Ga$_{2}$AlAs$_{3}$ (No. 44), (001) in-plane biaxial strain of +2% by DFT (PBEsol) -> mean in-plane normal stress in the tension-positive convention 2.088 GPa
FeTi$_{2}$S$_{4}$ (No. 12), (001) in-plane biaxial strain of +3% by DFT (PBEsol) -> mean in-plane normal stress in the tension-positive convention 6.794 GPa
NiCu$_{3}$ (No. 166), (0001) in-plane biaxial strain of -1% by DFT (PBE) (remark: doubtful) -> mean in-plane normal stress in the tension-positive convention -3.318 GPa
ordered Ge$_{1.5}$Si$_{1.5}$N$_{4}$ (No. 174), (0001) in-plane biaxial strain of -2% by DFT (PBEsol) -> mean in-plane normal stress in the tension-positive convention -9.543 GPa
Co$_{2}$Ni$_{2}$Cu (No. 160), (0001) in-plane biaxial strain of +1.5% by DFT-LDA (remark: doubtful) -> mean in-plane normal stress in the tension-positive convention 7.277 GPa
ordered Sc$_{0.5}$In$_{0.25}$Ga$_{0.25}$N (No. 11), (001) in-plane biaxial strain of -2.4% by DFT (PBEsol) -> mean in-plane normal stress in the tension-positive convention -11.90 GPa
ordered ZnGe$_{0.5}$Si$_{0.5}$N$_{2}$ (No. 7), +3% biaxial strain in (010), no Poisson relaxation by DFT (PBEsol) -> mean in-plane normal stress in the tension-positive convention 12.38 GPa
Ba$_{3}$Ti$_{2}$O$_{7}$ (No. 42), (001) in-plane biaxial strain of +2% by DFT (PBEsol) -> mean in-plane normal stress in the tension-positive convention 4.731 GPa
Hf2Ti3N5 (C2/m), +2% biaxial strain in the (001) plane by r2SCAN meta-GGA -> mean in-plane normal stress in the tension-positive convention 10.60 GPa
WMo3Te8 (Imm2), +1% biaxial strain in the (010) plane by rev-vdW-DF2 -> mean in-plane normal stress in the tension-positive convention 1.453 GPa
Cu$_{4}$O$_{2}$SeS (No. 3), -2.25% biaxial strain in (001), no Poisson relaxation by DFT (PBEsol) (remark: doubtful) -> mean in-plane normal stress in the tension-positive convention -4.813 GPa
Sc$_{3}$InGa$_{2}$N$_{6}$ (No. 156), -3.6% biaxial strain in (0001), no Poisson relaxation by r2SCAN meta-GGA -> mean in-plane normal stress in the tension-positive convention -23.44 GPa